| compound | space group | case | method | result |
|---|---|---|---|---|
| In5Ga2N7 | I-4m2 | As substituting for N (site 1 of 4), 7.14% As | PBEsol | calculated gap between the highest occupied and lowest unoccupied levels 0.000 eV |
| RuCaO4 | I4_1, #80 | - | HISS | calculated gap between the highest occupied and lowest unoccupied levels 2.947 eV; maximum local spin moment 1.036 μB |
| chalcopyrite ZnGeAs2 | I-42d | - | WC | calculated gap between the highest occupied and lowest unoccupied levels 0.068 eV |
| Tl2ScRbI6 | R3, #146 | Pb on the Tl site (site 1 of 2), 1-in-6 replacement | DSH | calculated gap between the highest occupied and lowest unoccupied levels 2.175 eV; maximum local spin moment 0.824 μB |
| scheelite-type calcium molybdate | I4_1/a, #88 | Pd on the Ca site, 1-in-4 replacement | PBEsol | calculated gap between the highest occupied and lowest unoccupied levels 0.826 eV |
| Al3NP2 | P6_3mc, #186 | neutral Al antisite on the P site (site 1 of 2), 48-atom supercell | r2SCAN+D3(BJ) | calculated gap between the highest occupied and lowest unoccupied levels 0.000 eV |
| Al3GaN3P | Pm, #6 | Cd on the Ga site, 1-in-4 replacement | PBE0 | calculated gap between the highest occupied and lowest unoccupied levels 0.000 eV |
| β-tellurium trioxide | - | Be on the Te site, 1-in-8 replacement | HSE06 | calculated gap between the highest occupied and lowest unoccupied levels 1.137 eV; net spin magnetisation per cell 4 μB; maximum local spin moment 0.595 μB |